First-principles data

With PBE0@PBE, we obtain for the (10-10) surface of w-BN (P63mc) (6.6 Å film) a CBM depth below vacuum of 0.73 eV. In the lab, BN (cubic, F-43m) shows an electron affinity of -0.3 eV.
With DFT-PBE, we obtain for the (0001) surface of ilmenite-type LiNbO3 (R-3) (14.2 Å film) a CBM depth below vacuum of 2.92 eV. Experimentally, LiNbO3 (R3c) has an electron affinity of 1.5 eV.
Calculations on B1 RbF(0 0 1) (11.5 Å film) with DFT-PBE yield a CBM depth below vacuum of 0.82 eV.
With SCAN, we obtain for Si2N2O(1 1 0) (Cmc2_1, no. 36) (18.9 Å film) a CBM depth below vacuum of 2.67 eV.
Calculations on zinc-blende HgSe(1 1 0) (11.1 Å film) with PBE+D3(BJ) yield a CBM depth below vacuum of 4.92 eV.
With WC, we obtain for the (100) surface of Cd3SeTe2 (Imm2) (4.5 Å film) a CBM depth below vacuum of 3.28 eV.
With DFT-r2SCAN, we obtain for a neutral V_Cl center (site 1 of 2) in a sheet of Zr4N4Cl3Br (36-atom cell) a CBM depth below vacuum of 4.46 eV.
Calculations on a free-standing 2D crystal of ReAg2Cl6 (rhenium silver chloride) (R-3, no. 148) (2 layers) with DFT (LDA) yield a CBM depth below vacuum of 5.88 eV.
Calculations on a free-standing 2D crystal of ZnGa2P2I2 with DFT-PBE (remark: doubtful) yield a CBM depth below vacuum of 3.70 eV.
Calculations on a free-standing 2D crystal of BiSbSTe2 with DFT-PBEsol (remark: doubtful) yield a CBM depth below vacuum of 4.40 eV.
With rev-vdW-DF2, we obtain for a free-standing 2D crystal of BeCl2 (beryllium chloride) (P-3m1, no. 164) (2 layers) a CBM depth below vacuum of 1.91 eV.
With PBE+D4, we obtain for a free-standing 2D crystal of AgI-IV (3 layers) a CBM depth below vacuum of 3.94 eV.